Calculated properties

formula; symmetry; functional; calculated excess of the smallest direct bandgap over the fundamental bandgap at the DD-RSH-CAM level [eV]
Cu3SbSe3; P212121; DD-RSH-CAM with spin-orbit coupling; 0.24
Mg2CdZn2Te5; I-4m2; DD-RSH-CAM with spin-orbit coupling; 0.00
Al2Se3; Cc; DD-RSH-CAM with spin-orbit coupling; 0.00
Mg2AsN3; Cmc21; DD-RSH-CAM with spin-orbit coupling; 0.07
Tl8S3Cl2; C2/m; DD-RSH-CAM with spin-orbit coupling; 0.04
ZnAlSbTe; R3m; DD-RSH-CAM with spin-orbit coupling; 0.06
SbSe2; C2/m; DD-RSH-CAM with spin-orbit coupling; 0.18
SrBiO3; P21/c; DD-RSH-CAM with spin-orbit coupling; 0.92
Mg2CdTeSe2; Cmc21; DD-RSH-CAM with spin-orbit coupling; 0.00
Sn3WO6; C2/c; DD-RSH-CAM with spin-orbit coupling; 0.00
K2SeS2; Cmc21; DD-RSH-CAM with spin-orbit coupling; 0.00
MgZnTeS; R3m; DD-RSH-CAM with spin-orbit coupling; 0.00